{"formula": "orthorhombic tungsten trioxide", "sg": "Cmcm, no. 63", "case": "+2.4% uniaxial strain along [001]", "xc": "PBE", "E_strain [meV atom⁻¹]": 8.912, "axial stress under uniaxial loading (tensile positive) [GPa]": 8.632}